Calculated properties

NbW2MoS8 (space group Pmm2) by DFT (LDA) -> electronic density of states near the Fermi level (within about 0.4 eV) 0.295 states/eV per atom
cesium hexafluoroplatinate(IV) (space group No. 164) by DFT-PBEsol -> ΔEf -2.2 eV/atom
MgCd2Sn2Se5 (space group No. 160), (11-20) slab, 6.1 Å slab by DFT-HSE06 (remark: doubtful) -> computed minimum vertical band gap 0.541 eV
gamma-InSe (space group R3m), Fe substituting for Se (site 1 of 2), 1 in 14 by DFT-HSE06 (remark: doubtful: it includes the strain energy of another functional's geometry) -> substitution energy E_sub 3.9 eV
LaPtAlO6 (space group No. 149), neutral native Pt interstitial, 27-atom cell, chemical potentials of the pure elements by MACE-MPA-0 (machine-learned potential) -> ΔEf -2.5 eV
ordered Hf0.875Zr0.125N (space group No. 2) by LDA (VWN) -> electronic density of states near the Fermi level (within about 0.4 eV) 0.316 states/eV per atom
LaPd2GeSb (space group No. 67), Sn at the Ge position, sublattice concentration 1/6 by DFT-r2SCAN -> substitution energy E_sub 0.2 eV
LiAgCl2 (space group No. 122), neutral Cl vacancy, 32-atom supercell by DFT-HSE06 -> computed largest gap near EF 1.683 eV, computed HOMO-LUMO gap 0.954 eV, total spin magnetic moment of the cell 1 μB, maximum local spin moment 0.139 μB